First-principles data

WTi2C3 (Amm2, orthorhombic) / hybrid DFT (HSE06) (remark: doubtful: it includes the strain energy of another functional's geometry) / formation enthalpy -0.13 eV atom⁻¹